## α-Si3N4 (space group P31c), +3.6% shear strain between [0001] and [1-100]
GFN1-xTB (tight binding) results
average electron effective mass: 0.90 m_0
measured: Si3N4 (amorphous): electron mass = 0.5 m_e (film, approximate value)